DFT results

DFT (PBEsol) gives monoclinic BiIn$_3$Pt (Cm) (remark: doubtful: the cell and its end members may not have kept one structure) an energy relative to the composition-weighted average of In$_3$Bi$_2$ and In$_3$Pt$_2$ in their P-3m1 forms of 19.72 meV/atom. DFT (PBEsol) predicts that monoclinic Bi$_3$In$_6$Pt (Cm) (remark: doubtful: the cell and its end members may not have kept one structure) has an energy relative to the composition-weighted average of In$_3$Bi$_2$ and In$_3$Pt$_2$ in their P-3m1 forms of 16.72 meV/atom.